First-principles data

compound; space group; case; theory; result
InAl5N6; Cm; -; HSE06@PBE; "calculated widest band gap in the vicinity of the Fermi level 3.910 eV; calculated HOMO-LUMO energy gap ΔEHL 3.910 eV"
KTlI2; P4/mmm; Cu_i (q = 0), supercell size: 32 atoms, reference: pure elements; MACE-MPA-0 (machine-learned potential); defect formation energy 0.90 eV